Crystal & Space group & Case & Method & E$_{strained}$ − E$_{unstrained}$ [meV/atom] & ⟨σ$_{∥}$⟩ (tension positive) [GPa] \\
\hline
GeSi$_{4}$C$_{4}$Sn & Imm2 & +2% biaxial strain in (001), no Poisson relaxation & MACE-MPA-0 (machine-learned potential) & 9.650 & 5.573 \\